DFT results

When the reaction [C4H9S]* + Hf(MeCp)2Me(OMe) → Me* + [C4H9S]Hf(MeCp)2(OMe) (Hf(MeCp)2Me(OMe) = methoxo(methyl)bis(methylcyclopentadienyl)hafnium) at a full inhibitor layer of butanethiol (bound by BuSH → C4H9S* + ½ H2; 6.1 per nm²), less one molecule per cell, on bare (110) face of tungsten (1.48 nm² cell) is calculated with optB88-vdW//r2SCAN+rVV10 (remark: not checked against measurements; from a constrained structure, not a true saddle; the reference layer relaxed to a lower form), the transition-state energy (relative to the separated reactants) is 4.60 eV and the activation barrier (from the adsorbed state) is 5.56 eV.
When the reaction Ru(tmm)(CO)3 → Ru(tmm)(CO)2* + CO* (Ru(tmm)(CO)3 = tricarbonyl(trimethylenemethane)ruthenium) at a full inhibitor layer of butyl(dimethylamino)dimethylsilane (bound by SiMe2(nBu)(NMe2) → SiC8H20N* + ½ H2; 1.3 per nm²), less one molecule per cell, on bare Cu(111) (1.48 nm² cell) is calculated with r2SCAN+rVV10, the reacting Ru-C distance at the transition state is 2.68 Å and the reacting C-Cu distance at the transition state is 1.87 Å.
When the reaction Hf(NO3)4 → Hf(NO3)3* + NO3* at a full inhibitor layer of acetic acid (bound by AcOH + OH* → C2H3O2* + H2O; 6.7 per nm²), less one molecule per cell, on amorphous HfO2 with 6.7 OH per nm² (1.19 nm² cell) is calculated with rev-vdW-DF2//r2SCAN+rVV10 (remark: not checked against measurements; one patch of a glass that a learned potential made), the reaction energy (from the separated reactants to the adsorbed products) is 0.04 eV.
We ran transition-state theory on HSE06-D3(BJ)//r2SCAN+rVV10 on the reaction RuCp2 → Ru(C5H5)* + C5H5* (opening one of the surface's Si-O bonds; RuCp2 = bis(cyclopentadienyl)ruthenium) on SiO2(101) (α-cristobalite, 4.9 surface Cl/nm²) (1.63 nm² cell, gas at 10 Pa) (remark: r2SCAN+rVV10 missed its lab check on sticking probabilities; other bonds change too; with estimated vibrations) and found that its log10 of the rate constant of the reaction from the adsorbed state in s⁻¹ (250 °C) is -45.1.
When the reaction [C6H5N]H* + Ru(EtCp)2 → [C6H5N]Ru(EtCp)* + EtCpH (Ru(EtCp)2 = bis(ethylcyclopentadienyl)ruthenium) at a full inhibitor layer of aniline (bound by aniline → C6H6N* + ½ H2; 3.3 per nm²) on bare (10-10) face of ruthenium (0.92 nm² cell, gas at 10 Pa) is calculated with transition-state theory on r2SCAN+rVV10 (remark: not checked against measurements; a spectator ligand has slipped on or left its metal; an unconfirmed saddle; crowded by its periodic images; r2SCAN+rVV10's magnetism here may be an artefact; with estimated vibrations), the log10 of the prefactor of the reaction from the adsorbed state in s⁻¹ (250 °C) is 13.6 and the log10 of the rate constant of the reaction from the adsorbed state in s⁻¹ (250 °C) is -16.7.
We ran r2SCAN+rVV10 on MoCl5 adsorbed on a full inhibitor layer of (dimethylamino)dimethyl(3,3,3-trifluoropropyl)silane (bound by SiMe2(C2H4CF3)(NMe2) + H* → SiC5H10F3* + C2H7N; 1.8 per nm²), less one molecule per cell, on a-Al2O3 with an OH site density of 7.2 sites/nm² (1.11 nm² cell) (remark: not checked against measurements; one patch of a glass that a learned potential made; the slab has a lower form) and found that its molecular adsorption energy (negative if bound) is -2.17 eV.
We ran transition-state theory on rev-vdW-DF2//r2SCAN+rVV10 on MoO2Cl2 adsorbed on a full inhibitor layer of p-toluidine (bound by toluidine → C7H8N* + ½ H2; 5.6 per nm²) on TiN (100), bare (1.78 nm² cell, gas at 10 Pa) (remark: not checked against measurements; with estimated vibrations) and found that its log10 of the equilibrium fractional coverage by the intact molecule, ignoring reactions (400 °C) is -10.2.